* SrNiSi₂ in R3̄m: DFT (r2SCAN) absorption of a small sphere in water (400 to 700 nm) 17 μm²/μm³, absorption of a small sphere in water (700 to 1350 nm) 11 μm²/μm³
* ScRhAl in P6̄2m: DFT (r2SCAN) absorption of a small sphere in water (400 to 700 nm) 15 μm²/μm³, absorption of a small sphere in water (700 to 1350 nm) 5.5 μm²/μm³
* V₄CoIr₅ in P4/mmm: DFT (r2SCAN) absorption of a small sphere in water (400 to 700 nm) 8.1 μm²/μm³, absorption of a small sphere in water (700 to 1350 nm) 4.1 μm²/μm³
* YZn2Ge2 in Cmcm: DFT (r2SCAN) absorption of a small sphere in water (400 to 700 nm) 12 μm²/μm³, absorption of a small sphere in water (700 to 1350 nm) 5.5 μm²/μm³
* Mg₈AuGa₂ in C2/m: DFT (r2SCAN) absorption of a small sphere in water (400 to 700 nm) 8.5 μm²/μm³, absorption of a small sphere in water (700 to 1350 nm) 2.8 μm²/μm³
* CaLa₂SiN in P4/mmm: DFT (r2SCAN) absorption of a small sphere in water (400 to 700 nm) 14 μm²/μm³, absorption of a small sphere in water (700 to 1350 nm) 9.1 μm²/μm³
* ZrTiRu in Cmcm: DFT (r2SCAN) absorption of a small sphere in water (400 to 700 nm) 11 μm²/μm³, absorption of a small sphere in water (700 to 1350 nm) 3.6 μm²/μm³
* Ca₂PdAuAl₄ in Amm2: DFT (r2SCAN) absorption of a small sphere in water (400 to 700 nm) 17 μm²/μm³, absorption of a small sphere in water (700 to 1350 nm) 7.2 μm²/μm³
* Pt₆CuGa₂ in P4₂/mnm: DFT (r2SCAN) absorption of a small sphere in water (400 to 700 nm) 17 μm²/μm³, absorption of a small sphere in water (700 to 1350 nm) 4.0 μm²/μm³
* ZrCu₃Ge₂ in C2/m: DFT (r2SCAN) absorption of a small sphere in water (400 to 700 nm) 13 μm²/μm³, absorption of a small sphere in water (700 to 1350 nm) 5.6 μm²/μm³
* Mg4Pd in I41/a: DFT (r2SCAN) absorption of a small sphere in water (400 to 700 nm) 12 μm²/μm³, absorption of a small sphere in water (700 to 1350 nm) 1.7 μm²/μm³
* Ag₃Ga₂Sn in Cmcm: DFT (r2SCAN) absorption of a small sphere in water (400 to 700 nm) 11 μm²/μm³, absorption of a small sphere in water (700 to 1350 nm) 2.4 μm²/μm³